Simulation summary

crystal	symmetry	case	method	remark	isotropic ⁸⁹Y hyperfine coupling a [MHz]	axial ⁸⁹Y hyperfine coupling b (A∥ = a + 2b) [MHz]
cubic Y2O3	Ia-3	vanadium (V, which isn't a vacancy) on Y's site, charge -1, spin 3/2, on the Y site with 6 O at a mean 2.28 Å, about S6 symmetry, nucleus: Y with 6 O at 2.23 to 2.33 Å, 3.45 Å from the atom with the most spin, mean of 6 alike	PBEsol on HSE06 geometries	hardly checked against measurements for such a metal; the isotropic part lacks core polarization	-1.46	-0.09